Simulation summary

Q: What does ωB97X-D3(BJ) give for gaseous V(NCO)4 (name: tetrakis(isocyanato)vanadium)?
A: The distance from the vanadium centre to a ligand nitrogen atom is 1.823 angstrom, the smallest N–V–N bond angle is 106 degrees and the maximum N-V-N angle is 111 degrees.

Q: What does ωB97X-D3(BJ) give for the product complex of the gas-phase ligand exchange V(N(CH3)2)4 + AlCl3 → V(N(CH3)2)3Cl + Al(N(CH3)2)Cl2 (spin doublet)?
A: The V-N bond length (bond that breaks during the reaction) is 2.21 angstrom, the V–N Mayer BO (bond cleaved in the reaction) is 0.44, the Al-Cl bond length (bond that breaks during the reaction) is 4.64 angstrom, the Al–Cl Mayer BO (bond cleaved in the reaction) is 0.00, the V–Cl separation for the bond created by the reaction is 2.31 angstrom and the Mayer bond order of the V–Cl bond formed in the reaction is 1.04.